formula & case & theory & local magnetic moment in the atomic spheres of the Al at 55.62 fs [Bohr magnetons] & local magnetic moment in the atomic spheres of the Al at 67.84 fs [Bohr magnetons] & local magnetic moment in the atomic spheres of the Al at 83.01 fs [Bohr magnetons] \\
\hline
clean AlN(10$\bar{1}$0) surface & recoil ejection of Al from the surface, kick 25° from the outward normal at a random open azimuth to the Al atom, which has 3 Al-N bonds to the surface and lies 0.21 Å below the highest atom, 0.93 nm² cell at 0 K, one trajectory after a recoil of 15.51 eV & r2SCAN molecular dynamics & 0.01 & 0.01 & 0.05 \\